First-principles data

| Compound | Symmetry | Method | Result |
|---|---|---|---|
| triclinic CuRuO3F | P-1 | DFT-r2SCAN | elastic constant (C44) 51.0 GPa; elastic constant (C55) 40.2 GPa; elastic constant (C66) 59.2 GPa; elastic constant (C14) -2.5 GPa; elastic constant (C15) 2.6 GPa; elastic constant (C16) -24.0 GPa |
| triclinic C9H13ClNO2P | P-1 | r2SCAN+rVV10 | elastic constant (C24) -4.9 GPa; elastic constant (C25) -0.1 GPa; elastic constant (C26) -2.6 GPa; elastic constant (C34) -0.7 GPa; elastic constant (C35) 0.0 GPa; elastic constant (C36) 0.5 GPa |
| monoclinic Y3Au2Si4 | C2/m | DFT-r2SCAN | elastic constant (C11) 178 GPa; elastic constant (C12) 71.9 GPa; elastic constant (C13) 64.0 GPa; elastic constant (C22) 211 GPa; elastic constant (C23) 77.5 GPa; elastic constant (C33) 193 GPa |
| rhombohedral TiW7 | R-3m | DFT-r2SCAN | elastic constant (C11) 468 GPa; elastic constant (C12) 196 GPa; elastic constant (C13) 206 GPa; elastic constant (C33) 466 GPa; elastic constant (C44) 146 GPa; elastic constant (C14) 15.1 GPa |
| Mn2Pd3Au6 | C2/m | DFT-r2SCAN | elastic constant (C11) 209 GPa; elastic constant (C12) 134 GPa; elastic constant (C13) 116 GPa; elastic constant (C22) 184 GPa; elastic constant (C23) 139 GPa; elastic constant (C33) 202 GPa |
| monoclinic PHSF2 | P2_1/c | r2SCAN+rVV10 | elastic constant (C44) 3.6 GPa; elastic constant (C55) 9.2 GPa; elastic constant (C66) 9.6 GPa; elastic constant (C15) -4.2 GPa; elastic constant (C25) -0.3 GPa; elastic constant (C35) 1.5 GPa |
| monoclinic Fe8Co2Ge | C2/m | DFT-r2SCAN | elastic constant (C46) 5.9 GPa |
| triclinic C6H18Cl2N2O2 | P-1 | r2SCAN+rVV10 | elastic constant (C45) -3.7 GPa; elastic constant (C46) -3.0 GPa; elastic constant (C56) 0.7 GPa |